First-principles data

formula  space group  case  theory  remark  result
HfSeTe  -  sheet  rSCAN  doubtful: so small a gap may close between the k-points  calculated band gap 0.09 eV
Ni3Al  Fm-3m  -  EAM (force field)  -  volume per atom 12.3 Å^3/atom